First-principles data

alpha-GeTe [R3m] by r2SCAN+rVV10 with independent particles and G0W0's gap, where absorption reaches 1 per μm (remark: by direct transitions alone, 0.27 eV above the indirect gap) -> E(α = 1 μm⁻¹) 0.98 eV
Cs2Au [Cmcm] by DFT-r2SCAN -> density ρ 4.24 g/cm3, E_compound − E_competing phases 34 meV atom⁻¹, E_coh 1.81 eV per atom, DOS(EF) 0.62 per eV per atom
ScVC₂ [R3̄m] by DFT-r2SCAN -> density ρ 4.77 g/cm3, E_coh 6.55 eV per atom, DOS(EF) 0.178 per eV per atom
CsTi₂OTe₂ [P4/mmm] by r2SCAN+rVV10 -> E_form -1.72 eV per atom
KLi₂Zn₂Si₂ [R3̄m] by DFT-r2SCAN -> density ρ 2.81 g/cm3, E_compound − E_competing phases 59 meV atom⁻¹, E_coh 2.51 eV per atom, DOS(EF) 0.40 per eV per atom
AcBr₃ [P6₃/m] by DFT-HSE06 -> theoretical energy band gap 5.17 eV
Pt3Ga [I4/mcm] by DFT-r2SCAN -> net magnetization 0.00 μB/atom
Cu₈Zn₉NiS₁₈ [P31m] by DFT-r2SCAN -> mean atomic volume 18.2 A^3/atom
Rb3Au7 [Cmmm] by DFT-r2SCAN -> density ρ 9.85 g/cm3, E_compound − E_competing phases -24 meV atom⁻¹, E_coh 2.93 eV per atom, DOS(EF) 0.21 per eV per atom
Ni₃GaAl₃Si₂ [I4̄m2] by DFT-PBE -> density ρ 4.88 g/cm3, E_compound − E_competing phases -7 meV atom⁻¹, E_coh 4.50 eV per atom, DOS(EF) 0.38 per eV per atom
CsPS4 [C2/m] by r2SCAN+rVV10 -> net magnetization 0.00 μB/atom
NiSi₂P₃ [Cmc2₁] by PBEsol, at 300 K with vibrations -> V(300 K) from PBEsol including phonons 17.08 A^3/atom
CuPaCl₆ [R3] by DFT-r2SCAN (remark: without LO-TO splitting) -> highest optical phonon frequency at Γ 324 cm-1
KPtSi [Pnma] by r2SCAN+rVV10, from the optical spectrum -> intraband plasma frequency 3.20 eV
LiRh₆Si₄ [P6̄m2] by DFT-r2SCAN -> mean atomic volume 14.0 A^3/atom
Ba₃Ga₂N₄ [Pnna] by DFT-HSE06 -> theoretical energy band gap 2.63 eV
CuTe₂I [P1] by DFT-r2SCAN -> electron band mass 0.32 m_0
Li₅In₂Al₂ [P3̄m1] by phonons alone in r2SCAN, at 300 K -> r2SCAN electron mean free path at room temperature 21.9 nm
K₂MgBi₆ [P3̄m1] by DFT-r2SCAN -> mean atomic volume 33.8 A^3/atom
Rb₂MgTe₂ [Ibam] by r2SCAN+rVV10 -> mean atomic volume 40.2 A^3/atom
KPb2 [P63/mmc] by anisotropic Eliashberg theory in PBEsol -> anisotropic Eliashberg Tc 1.2 K
Nb₂VSiC [Cmcm] by r2SCAN, from the optical spectrum -> intraband plasma frequency 3.56 eV
CaSb₂Te₄ [R3̄m] by r2SCAN+rVV10 -> static εr 52.4
LiThCuAs2 [P3m1] by DFT-r2SCAN -> E_form -0.97 eV per atom